Computed values

[DFT-r2SCAN] Mn4FeS5 in No. 129: formation energy = -0.94 eV/atom
[r2SCAN+U] Li6Mg7Ni12Ta2O27 in No. 164: average volume per atom = 9.2 Å^3/atom